DFT results

[DFT (r2SCAN)] O6 Pb2 W1 Zn1 (I4/m): onset of strong absorption (10 per μm) = 3.319 eV, reflectance at 589 nm = 22.03 %, refractive index at 589 nm = 2.769, extinction coefficient at 589 nm = 0.000, refractive index at 193 nm = 2.317, extinction coefficient at 193 nm = 1.444
[DFT (PBEsol)] Cd2 Mg1 S6 Zn3 (P3m1), +2% biaxial strain in the (11-20) plane: hole mass (harmonic mean over directions) = 0.510 m_e, energy relative to the unstrained cell = 5.813 meV/atom, mean in-plane stress, positive in tension = 2.299 GPa
[rMS-RPBEl] Ga1 Pu3 (P4mm): density of states within about 0.4 eV of the Fermi level = 2.451 states/eV per atom, largest spin moment on one atom = 3.988 μB
[hybrid DFT (HSE06)] Au1 Rb1 Te2 Zn1 (Cmme), +1.2% biaxial strain in the (010) plane: longest distance from Au to its first shell of neighbours = 2.595 Å, strain normal to the (010) plane = -1.002 %
[DFT (PBEsol)] Hf1 Nb1 O4 (Pc): density of states within about 0.4 eV of the Fermi level = 0.443 states/eV per atom
[SCAN0] InAl2As3 (Cm), Imm2 order: onset of strong absorption (10 per μm) = 3.718 eV, reflectance at 589 nm = 24.43 %, refractive index at 589 nm = 2.955, extinction coefficient at 589 nm = 0.000, refractive index at 193 nm = 2.171, extinction coefficient at 193 nm = 2.765
[DFT (PBEsol)] Al2 In1 Ni4 Y1 (R-3m): density of states within about 0.2 eV of the Fermi level = 0.596 states/eV per atom, shear modulus (Hill average) = 44.05 GPa, Young's modulus (Hill average) = 114.4 GPa, elastic constant C11 = 204.8 GPa, elastic constant C12 = 84.81 GPa, elastic constant C13 = 60.79 GPa
[MACE-MPA-0 (machine-learned potential)] PtNi2In (I-4m2): lowest optical phonon at the zone centre (negative if imaginary) = 114.7 cm⁻¹
[r2SCAN+D3(BJ)] C10H6As4Te4 (Fmmm): formation energy = 0.43 eV/atom
[PET-OMat-S (machine-learned potential)] Sn2 Ti1 (Fddd), on the lattice of MoSn2: bulk modulus = 88 GPa
[DFT (PBEsol)] C2 Co5 Ga1 (Immm), +1% biaxial strain in the (001) plane (remark: doubtful): spin polarisation near the Fermi level = -9.73 %
[hybrid DFT (HSE06)] Ni1 Pt3 Se4 (Fmmm) (remark: doubtful: it includes the strain energy of another functional's geometry): formation energy = -0.51 eV/atom